Within HSE06 ΔSCF on r2SCAN+rVV10 geometries, a C atom (bonded to 2 H and 2 C; one of 2 alike) of gaseous tricarbonyl(1,3-cyclohexadiene)ruthenium (Ru(chd)(CO)3) (isolated molecule) (remark: its lab check passed, but lacked some of these elements) is found to have an E_B(C 1s) (E_vac = 0, calibrated to one experimental line) of 290.58 eV and a C 1s BE shift from C with 4 bonded H neighbors in CH4 vapor of -0.26 eV. the reaction CO* → C* + O* on Si-terminated CoSi2(111) precovered with 16.1 Si per nm² (1.12 nm² of surface per periodic cell) was studied in rev-vdW-DF2 (remark: not checked against measurements; the surface itself rearranges), where its reaction energy with each species adsorbed separately equals -0.07 eV. Within ωB97X-D3(BJ), gaseous CdBr⁺ (singlet, cation of: cadmium monobromide) is found to have a r(Cd-Br) of 2.360 Å. the gas-phase dissociative ionization e⁻ + Ir(allyl)(CO)2 → Ir(CO)2 + allyl⁺ + 2 e⁻ was studied in ωB97M-V//ωB97X-D3(BJ) (remark: not checked against measurements), where its 0 K thermochemical threshold energy equals 11.36 eV. Within LAK on r2SCAN geometries, an O atom (bonded to 3 In and 1 Zn; 2.48 Å from the defect) at an O vacancy holding two H (charge 0; as two H on metals; the missing O was bonded to 2 In and 1 Ga; nearest metals Ga at 1.8 Å, In at 2.1 Å, In at 2.4 Å, Ga at 3.4 Å and Zn at 3.5 Å) in amorphous indium gallium zinc oxide with an atomic ratio of In:Ga:Zn = 3:1:2 (remark: such values missed their lab check; a learned potential made the glass) is found to have a C_Q(¹⁷O) of 3.66 MHz. the Σ73 (981)[-111] symmetric tilt grain boundary in fcc Ir was studied in DFT-PBEsol (remark: the same calculation in r2SCAN missed its lab check; a lower structure may exist), where its GBE (grain boundary energy) equals 1.667 J/m2. The reaction Si-H* + SiMe3(NMe2) → Si-SiMe3* + HNMe2 (SiMe3(NMe2) = (dimethylamino)trimethylsilane) on Si(100)-(2×1), with one H on each dimer atom (1.18 nm² cell) was studied in HSE06-D3(BJ)//r2SCAN+rVV10 (remark: not checked against measurements), where its energy of the adsorbed products relative to the separated reactants equals -0.49 eV, its ΔE, separated reactants → separated products equals -0.16 eV and its desorption energy E_des of the gas-phase product equals 0.33 eV. Within rev-vdW-DF2, the band of the umbrella of CH3 bonded to N (6 modes per cell) at the reacting site after the step N-H* + Hf(NMe2)4 → N-Hf(NMe2)3* + HNMe2 on β-Si3N4(0001) with NH2 and NH coverages of 6.0 and 6.0 nm⁻² (cell covering 1.5 square nanometres) (remark: not checked against measurements; the product may have lower forms) is found to have an absolute IR intensity A per cell (E-field perpendicular to the surface) of 0.8 km/mol. the gas-phase dissociative electron attachment e⁻ + Ru(iPrCp) → Ru⁻ + iPrCp was studied in PBE0-D3(BJ)//ωB97X-D3(BJ) (remark: not checked against measurements; an atom's spin-orbit lowering may be too small), where its 0 K thermochemical threshold energy equals 2.29 eV. Within DFT-r2SCAN, Ag at the coincidence interface of Cu(111) with Si-terminated 3C-SiC(111) (substituting for Cu 1.0 Å from the interface plane, one solute atom per 0.72 nm², matched at 13:9 surface cells, rotated by 13.9°, SiC strained by -1.4% and -1.4%) (remark: not checked against measurements; an idealized interface, with no sites tried inside the SiC) is found to have an E_seg vs. substitutional solute in bulk Cu (E_seg < 0: segregation favored) of -0.06 eV. the gas-phase reaction Si(OMe)3(OEt) → Si(OMe)3 + OEt was studied in a collision-limit estimate on PBE0-D3(BJ) (remark: not checked against measurements), where its upper bound on log10(k∞/s⁻¹) at 200 °C equals -33.5, its upper bound on log10(k∞/s⁻¹) at 300 °C equals -24.1 and its upper bound on log10(k∞/s⁻¹) at 400 °C equals -17.5. the reaction Ta((CH3)3CN)(NH)* → Ta((CH3)3CN)N* + H* on N-terminated ε-TaN(10-11) was studied in RPBE//rev-vdW-DF2, where its activation energy from the adsorbed reactant equals 1.05 eV. SrCo2Al9 (space group P6/mmm, No. 191) (r2SCAN-relaxed structure) was studied in r2SCAN + Boltzmann transport with a constant mean free path (remark: not checked against measurements), where its three-axis average of the transverse orbital MR at a field-mean free path product of 100 T nm equals 0.83 %, its three-axis average of the transverse orbital MR at a field-mean free path product of 1000 T nm equals 23 %, its orbital magnetoresistance with field parallel to current (average of three axes, B times mean free path = 100 T nm) equals 0.29 % and its orbital magnetoresistance with field parallel to current (average of three axes, B times mean free path = 1000 T nm) equals 7.7 %. Ru(10-10) with one Ru atom 3.0 Å below the surface replaced by Cl was studied in rev-vdW-DF2 (remark: this method missed its lab check on pure metals), where its formation energy of substitutional Cl on the Ru site relative to HCl(g) − 1/2 H2(g) and Ru(s) equals 4.37 eV and its E_segr from a like site at 4.6 Å depth to this site (negative if exothermic) equals 0.02 eV. An Al atom (bonded to 5 O at 1.82 to 1.93 Å; 0.4 Å into the amorphous Al2O3 from the interface) in a stack of amorphous ZrO2 on amorphous Al2O3 was studied in PBEsol ΔSCF on HSE06 geometries (remark: atoms' shifts narrowly missed their lab check; one small model of the interface; the frozen core made Al's shifts 12% off in test molecules), where its core-level shift (CLS) of Al 2p from its mean binding energy at interior sites of the amorphous Al2O3 equals -0.11 eV, its Al 2p BE shift due to initial-state effects, relative to the average BE inside the a-Al2O3 layer equals 0.18 eV and its Al 2p binding-energy shift due to final-state effects (reference: average line inside the amorphous Al2O3 film) equals -0.29 eV. an isolated pair of neutral Ba and La atoms (lowest electronic state found, head-on collision, by centre-of-mass energy) was studied in scalar-relativistic LDA (remark: not checked against measurements), where its distance of closest approach r_0 at E = 1 eV equals 2.289 Å, its distance of closest approach r_0 at E = 3 eV equals 2.165 Å, its distance of closest approach r_0 at E = 10 eV equals 1.938 Å, its distance of closest approach r_0 at E = 30 eV equals 1.672 Å, its distance of closest approach r_0 at E = 100 eV equals 1.341 Å and its distance of closest approach r_0 at E = 300 eV equals 1.026 Å. The initial uptake of HfCl4 after the inhibitor trimethoxy(propyl)silane (100 Pa; a layer with a one-molecule gap in each cell wherever it stays) on clean Cu(111) vs. amorphous Ta2O5 with 4.7 OH/nm² (precursor partial pressure 10 Pa) was studied in transition-state theory on optB88-vdW//r2SCAN+rVV10 (no better than guessing on published processes) (remark: r2SCAN+rVV10 missed its lab check on sticking probabilities; first steps on ideal surfaces, not a film's selectivity; one patch of a glass that a learned potential made; the limits are for a further step that takes 1 s or no time; the slab has a lower form; this approach missed its lab check on selectivity; uptake on Ta2O5 may be too high), where its lower bound on the uptake rate on Cu(111) relative to that on Ta2O5 at 150 °C, as log10 equals -8.1, its lower bound on the uptake rate on Cu(111) relative to that on Ta2O5 at 250 °C, as log10 equals -9.6, its log10(uptake rate on Cu(111) / uptake rate on Ta2O5) at 150 °C, upper limit equals 0.0 and its log10(uptake rate on Cu(111) / uptake rate on Ta2O5) at 250 °C, upper limit equals 0.0. an O vacancy occupied by a single H atom in amorphous In-Ga-Zn-O (In:Ga:Zn = 1:2:1) (charge 0, with H bonded to In at 1.86 Å, Zn at 1.87 Å, Ga at 2.19 Å, and 2.68 Å from the nearest O) was studied in DFT-r2SCAN (remark: a learned potential made the glass), where its net Bader charge of H equals -0.42 e. Within harmonic transition-state theory on rev-vdW-DF2, Mo(NH)I2* + H* → Mo(NH)I* + HI* on the Mo/N-terminated β-Mo2N(001) surface (remark: this method missed its lab check on barriers; the program warned about an electronic state; only an estimate, as no saddle converged) is found to have a log10(k_f/s⁻¹) at 200 °C, per site at unit coverages of -10.0, a log10(k_f/s⁻¹) at 300 °C, per site at unit coverages of -5.9, a log10(k_f/s⁻¹) at 400 °C, per site at unit coverages of -3.1 and a log10 of the reverse rate coefficient in s⁻¹ per surface site at 300 °C, for unit coverages of the reacting species of 9.1. Within rev-vdW-DF2, an ordered monolayer of the thiol C11H22S (R-SH → RS* + H*, R = undec-10-enyl, H* on a surface anion) on bare α-Al2O3(0001) (5.11 molecules per nm², 1 per cell) (remark: this kind of calculation missed its lab check; such changes were mostly too negative) is found to have a work function change upon coating (vacuum level shift, no band bending) of 0.83 eV. the gas-phase dissociation SF3Br → SF3 + Br was studied in B2GP-PLYP-D3(BJ)//ωB97X-D3(BJ) (remark: not checked against measurements), where its bond strength (BDE, 0 K) equals 1.69 eV. Within scalar-relativistic LDA, a pair of neutral Nb and Xe atoms in vacuum (lowest-lying state found, measured from the free-atom dissociation limit) (remark: not checked against measurements) is found to have an interaction energy ΔE_int at 0.35 Å of 8495.8 eV, an interaction energy ΔE_int at 0.4 Å of 5836.6 eV, an interaction energy ΔE_int at 0.45 Å of 4197.3 eV, an interaction energy ΔE_int at 0.5 Å of 3124.3 eV, an interaction energy ΔE_int at 0.6 Å of 1798.3 eV and an interaction energy ΔE_int at 0.7 Å of 1045.8 eV. P42/nmc tetragonal HfO2 containing 12.5% cerium on the metal sites (coherent with the (001) plane of the polar phase at +2% biaxial strain, in its own most stable orientation, one SQS supercell (Hf28Ce4O64)) was studied in DFT-r2SCAN (remark: not checked against measurements; the tetragonal cell is distorted, and is tetragonal only on average), where its smallest pseudocubic lattice constant equals 5.164 Å, its median of the three pseudocubic lattice parameters equals 5.187 Å and its longest pseudocubic axis equals 5.395 Å. SiClF2 adsorbed on the Ni/Si-terminated NiSi(111) surface was studied in optB88-vdW//rev-vdW-DF2 (remark: the same calculation in rev-vdW-DF2 missed its lab check), where its energy of formation from HF(g), SiH4(g), HCl(g) and H2(g) equals -4.47 eV.